Calculated properties

Pt₄Ac₃Si₂ (C2/m, No. 12) was studied in r2SCAN, where its width of the energy range where the principal components of Re ε differ in sign equals 0.00 eV and its average interband dielectric loss factor ε″ over the 800–2500 nm band equals 39. NiZnGa4 (P4/mcc) was studied in r2SCAN, where its width of the energy range where the principal components of Re ε differ in sign equals 0.00 eV and its average interband dielectric loss factor ε″ over the 800–2500 nm band equals 50. Within r2SCAN, Pt₂YLa₂ (P4/mbm, No. 127) is found to have a width of the energy range where the principal components of Re ε differ in sign of 0.00 eV and an average interband dielectric loss factor ε″ over the 800–2500 nm band of 44. Within r2SCAN, Al₇Pd₄Y₃ (C2/m, No. 12) is found to have a width of the energy range where the principal components of Re ε differ in sign of 0.00 eV and an average interband dielectric loss factor ε″ over the 800–2500 nm band of 46. Within r2SCAN, Sr2Ir3AuSb4 (P-4m2) is found to have a width of the energy range where the principal components of Re ε differ in sign of 0.00 eV and an average interband dielectric loss factor ε″ over the 800–2500 nm band of 30. Rh₈V (I4/mmm, No. 139) was studied in r2SCAN, where its width of the energy range where the principal components of Re ε differ in sign equals 0.00 eV and its average interband dielectric loss factor ε″ over the 800–2500 nm band equals 100. Within r2SCAN, Y3Ni4Zn7 (C2/m) is found to have a width of the energy range where the principal components of Re ε differ in sign of 0.00 eV and an average interband dielectric loss factor ε″ over the 800–2500 nm band of 47. AuSr₄N₂ (Cmcm, No. 63) was studied in r²SCAN+rVV10, where its width of the energy range where the principal components of Re ε differ in sign equals 0.24 eV and its average interband dielectric loss factor ε″ over the 800–2500 nm band equals 4.0. ZnLi₂Ge (P6₃/mmc, No. 194) was studied in r2SCAN, where its width of the energy range where the principal components of Re ε differ in sign equals 0.19 eV and its average interband dielectric loss factor ε″ over the 800–2500 nm band equals 1.5. Pd₂Rh₃ (R3̄m, No. 166) was studied in r2SCAN, where its width of the energy range where the principal components of Re ε differ in sign equals 0.00 eV and its average interband dielectric loss factor ε″ over the 800–2500 nm band equals 95. AlPt₆La₂Si (Pmmn, No. 59) was studied in r2SCAN, where its width of the energy range where the principal components of Re ε differ in sign equals 0.00 eV and its average interband dielectric loss factor ε″ over the 800–2500 nm band equals 37. MgZrTa (Cmme) was studied in r2SCAN, where its width of the energy range where the principal components of Re ε differ in sign equals 0.00 eV and its average interband dielectric loss factor ε″ over the 800–2500 nm band equals 59.